Calculated properties

Formula, Method, Remark, Length of the breaking Si-Cl bond in the transition state [Å], "Transition-state imaginary-mode wavenumber with immobile slab atoms, sign dropped [cm^-1]", net charge on the adsorbate at the saddle point (Bader partitioning) [e], ΔZPE‡ (forward) [eV]
the reaction SiCl2* → SiCl* + Cl* on Si-terminated PtSi(011) (axes b < a < c), rev-vdW-DF2, -, 3.04, 85, 0.02, -0.02
SiCl2F2* → SiClF2* + Cl* on the Si-terminated CoSi2(111) surface, rev-vdW-DF2, -, 2.21, 121, -0.21, -0.03
SiCl2OCH3* → SiClOCH3* + Cl* on the Si-terminated TaSi2(10-12) surface, rev-vdW-DF2, the surface itself rearranges, 2.58, 68, -0.86, 0.00
*SiCl2CH3 → *SiClCH3 + *Cl on the Ni/Si-terminated NiSi(111) facet, rev-vdW-DF2, -, 2.98, 60, -0.33, -0.03
SiClCH2CHCH2* → SiCH2CHCH2* + Cl* on the Si-terminated NiSi2(111) surface, rev-vdW-DF2, -, 2.63, 167, -1.29, -0.02